DFT results

Calculations on a (11-20)-oriented ordered Si0.5Sn0.5 surface (#186) (slab thickness 8.4 Å, H-passivated) with r²SCAN+rVV10 yield an electron affinity of 3.18 eV.

With r²SCAN-L, we obtain for a neutral Cl-on-Se antisite in C3Se2Cl4 (P21/m) (36-atom cell, from the pure elements) (remark: doubtful: it includes the strain energy of another functional's geometry) a formation energy E_f of 0.80 eV.

With PBEsol+SOC, we obtain for Pd3U3Sb4 (#220) (remark: doubtful: the moment doesn't fit the electron count, so bands are partly filled on this k-mesh) a maximum atom-resolved spin moment of 1.600 Bohr magnetons and a maximum absolute m_orb over all atomic sites of 2.670 Bohr magnetons.

Calculations on GaZn2AgO4 (#121) with r2SCAN yield a V/N of 12.6 Å3/atom.

Calculations on InCu2O4 (#88) with r2SCAN yield a density of states N(E) averaged over approximately E_F ± 0.4 eV of 0.267 states/eV per atom, a spin polarisation in the vicinity of the Fermi level of 84.79 % and a maximum atom-resolved spin moment of 0.332 Bohr magnetons.

With SCAN+rVV10, we obtain for a (11-20)-oriented SrSbAsO6 surface (#149) (7.7 Å thick film) an electron affinity of 4.60 eV.

Calculations on C substituting for N (C_N) (site 4 of 4) in GaIn5N6 (#146) (1/12 substitution) with HSE06 (remark: doubtful: it includes the strain energy of another functional's geometry) yield an energy of substitution of 3.49 eV.

With r2SCAN, we obtain for a (101)-oriented Mn3B2 surface (#127) (7.7 Å thick film) a calculated E_g of 0.00 eV.